Computed values

At the SevenNet-0 (machine-learned potential) level, Zn4N (Pm-3m) shows a shear modulus (Hill average) of 9.92 GPa, a Young's modulus (Hill average) of 28.26 GPa, an elastic constant C11 of 87.82 GPa, an elastic constant C12 of 50.20 GPa, an elastic constant C44 of 6.27 GPa and a Poisson's ratio (Hill average) of 0.425.

At the SevenNet-l3i5 (machine-learned potential) level, Ta2TiScO8 (P2) shows a shear modulus (Hill average) of 66.38 GPa, a Young's modulus (Hill average) of 176.6 GPa, a Poisson's ratio (Hill average) of 0.330, a longitudinal speed of sound in a polycrystal of 6.172 km/s, a transverse speed of sound in a polycrystal of 3.108 km/s and an elastic Debye temperature of 456.6 K.

At the PET-MAD-S 1.6 (machine-learned potential) level, SrPbZnSb2 (Cmc21) shows a shear modulus (Hill average) of 18.44 GPa, a Young's modulus (Hill average) of 47.15 GPa, a Poisson's ratio (Hill average) of 0.279, a longitudinal speed of sound in a polycrystal of 3.026 km/s, a transverse speed of sound in a polycrystal of 1.677 km/s and an elastic Debye temperature of 177.8 K.

According to r²SCAN, TlLaSeTe (P-6m2) (in the unit cell of YTlSeTe) has a shear modulus (Hill average) of 21.37 GPa, a Young's modulus (Hill average) of 56.09 GPa, an elastic constant C11 of 70.61 GPa, an elastic constant C12 of 36.91 GPa and an elastic constant C13 of 38.33 GPa.

According to MACE-MPA-0 (machine-learned potential), ordered Ba0.25Ca0.75S (Cmmm) has a shear modulus (Hill average) of 32.54 GPa, a Young's modulus (Hill average) of 80.61 GPa, a Poisson's ratio (Hill average) of 0.238, a longitudinal speed of sound in a polycrystal of 5.553 km/s, a transverse speed of sound in a polycrystal of 3.254 km/s and an elastic Debye temperature of 362.3 K.

According to r²SCAN, Ca2BO3F (R-3c) has a shear modulus (Hill average) of 7.65 GPa, a Young's modulus (Hill average) of 21.96 GPa, an elastic constant C11 of 79.96 GPa, an elastic constant C12 of 43.95 GPa and an elastic constant C13 of 44.94 GPa.

At the MACE-MPA-0 (machine-learned potential) level, Co6MoNb (P-6m2) shows a shear modulus (Hill average) of 107.2 GPa, a Young's modulus (Hill average) of 279.0 GPa, an elastic constant C11 of 392.8 GPa, an elastic constant C12 of 161.3 GPa, an elastic constant C13 of 143.4 GPa and an elastic constant C33 of 416.2 GPa.

According to PBEsol, Ba2AgLiTe2F2 (P-4m2) (in the unit cell of LiAgPb2Te2F2) has a shear modulus (Hill average) of 28.37 GPa, a Young's modulus (Hill average) of 75.07 GPa, an elastic constant C11 of 118.1 GPa, an elastic constant C12 of 53.33 GPa and an elastic constant C13 of 59.54 GPa.